Computed values

With r²SCAN0, we obtain for Sn4HgPbS2Te4 (Cm) a calculated direct band gap of 1.442 eV.
With HSE06+D3(BJ), we obtain for AlPS4 (I-4) a calculated direct band gap of 3.816 eV.
Calculations on Sr2C3 (Pnnm) with DD-RSH-CAM+SOC yield a calculated direct band gap of 2.716 eV.
Calculations on Hf3N4 (C2/m) (-1.5% biaxial strain in the (001) plane) with DFT-LDA yield a calculated direct band gap of 0.787 eV. Experiment gives unstrained Hf3N4 (cubic (c-Hf3N4), I-43d) a band gap of 1.8 eV.
Calculations on NaCuHgSnSSe3 (P1) with DFT (PBEsol) (remark: doubtful: the gap is so narrow that the bands may be crossed or inverted) yield a calculated direct band gap of 0.051 eV.
With DD-RSH-CAM, we obtain for K2NaH2F (Cm) ((001) plane strained biaxially by +1.2%) a calculated direct band gap of 6.727 eV.
With HSE06+D3, we obtain for rhombohedral Bi2Te3 (R-3m) (-1.2% uniaxial strain along [1-100]) a calculated direct band gap of 0.903 eV, a ΔE vs. the undeformed cell of 0.267 meV atom⁻¹ and a σ (uniaxial, tension positive) of -0.581 GPa. In experiments on unstrained Bi2Te3 (R-3m), the smallest direct gap is 0.18 eV.
With M06-SX, we obtain for LiSbTe2 (R-3m) a calculated direct band gap of 1.422 eV.